[DFT-r2SCAN] NiLaGe2 (space group #63): zz component of the La electric-field-gradient tensor in its principal axis system = -3.41 ×10²¹ V/m², La-site field-gradient asymmetry parameter = 0.73, magnitude of CQ(La) = 17.0 MHz, highest-frequency La NQR line = 3.43 MHz, zz component of the Ni electric-field-gradient tensor in its principal axis system = 1.67 ×10²¹ V/m², Ni-site field-gradient asymmetry parameter = 0.86
[r2SCAN+rVV10] C8H14NO7V (space group #2): zz component of the N electric-field-gradient tensor in its principal axis system = 0.30 ×10²¹ V/m², N-site field-gradient asymmetry parameter = 0.63, magnitude of CQ(N) = 0.148 MHz, highest-frequency N NQR line = 0.135 MHz, zz component of the V electric-field-gradient tensor in its principal axis system = -5.18 ×10²¹ V/m², V-site field-gradient asymmetry parameter = 0.50
[DFT-r2SCAN] Pt6Ni2LaCaB2 (space group #65): zz component of the Ca electric-field-gradient tensor in its principal axis system = 2.25 ×10²¹ V/m², Ca-site field-gradient asymmetry parameter = 0.15, magnitude of CQ(Ca) = 2.22 MHz, highest-frequency Ca NQR line = 0.475 MHz, zz component of the La electric-field-gradient tensor in its principal axis system = 9.17 ×10²¹ V/m², La-site field-gradient asymmetry parameter = 0.08
[DFT-r2SCAN] La2Pd2GeAs (space group P-6m2): zz component of the La electric-field-gradient tensor in its principal axis system = -2.71 ×10²¹ V/m², La-site field-gradient asymmetry parameter = 0.00, magnitude of CQ(La) = 13.5 MHz, highest-frequency La NQR line = 2.89 MHz, zz component of the Ge electric-field-gradient tensor in its principal axis system = -3.14 ×10²¹ V/m², Ge-site field-gradient asymmetry parameter = 0.00
[r2SCAN+rVV10] C18H16Cl2N2O10 (space group #2): zz component of the N electric-field-gradient tensor in its principal axis system = -2.33 ×10²¹ V/m², N-site field-gradient asymmetry parameter = 0.02, magnitude of CQ(N) = 1.15 MHz, highest-frequency N NQR line = 0.869 MHz, zz component of the Cl electric-field-gradient tensor in its principal axis system = 36.7 ×10²¹ V/m², Cl-site field-gradient asymmetry parameter = 0.20
[DFT-r2SCAN] MgVPd6 (space group P4/mmm): zz component of the Mg electric-field-gradient tensor in its principal axis system = 0.23 ×10²¹ V/m², Mg-site field-gradient asymmetry parameter = 0.00, magnitude of CQ(Mg) = 1.10 MHz, highest-frequency Mg NQR line = 0.330 MHz, zz component of the V electric-field-gradient tensor in its principal axis system = 1.17 ×10²¹ V/m², V-site field-gradient asymmetry parameter = 0.00
[DFT-r2SCAN] Rb2SnH4 (space group P21/m): zz component of the Sn electric-field-gradient tensor in its principal axis system = -23.5 ×10²¹ V/m², Sn-site field-gradient asymmetry parameter = 0.10
[DFT-r2SCAN] Ga2AgCuSc4 (space group #166): zz component of the Ga electric-field-gradient tensor in its principal axis system = 0.10 ×10²¹ V/m², Ga-site field-gradient asymmetry parameter = 0.00, magnitude of CQ(Ga) = 0.414 MHz, highest-frequency Ga NQR line = 0.207 MHz
[DFT-r2SCAN] Sc4SiSe3 (space group #139): zz component of the Si electric-field-gradient tensor in its principal axis system = -1.48 ×10²¹ V/m², Si-site field-gradient asymmetry parameter = 0.00
[DFT-r2SCAN] Ga2PdEr (space group #63): zz component of the Pd electric-field-gradient tensor in its principal axis system = -3.92 ×10²¹ V/m², Pd-site field-gradient asymmetry parameter = 0.94, magnitude of CQ(Pd) = 62.5 MHz, highest-frequency Pd NQR line = 16.7 MHz, zz component of the Ga electric-field-gradient tensor in its principal axis system = 3.79 ×10²¹ V/m², Ga-site field-gradient asymmetry parameter = 0.25
[DFT-r2SCAN] Ga2Au2HfSc (space group #187): zz component of the Sc electric-field-gradient tensor in its principal axis system = -1.55 ×10²¹ V/m², Sc-site field-gradient asymmetry parameter = 0.00, magnitude of CQ(Sc) = 8.25 MHz, highest-frequency Sc NQR line = 1.77 MHz, zz component of the Hf electric-field-gradient tensor in its principal axis system = -9.61 ×10²¹ V/m², Hf-site field-gradient asymmetry parameter = 0.00
[r2SCAN+rVV10] PdCs4As2S8 (space group #2): zz component of the As electric-field-gradient tensor in its principal axis system = 6.15 ×10²¹ V/m², As-site field-gradient asymmetry parameter = 0.87, magnitude of CQ(As) = 46.2 MHz, highest-frequency As NQR line = 25.9 MHz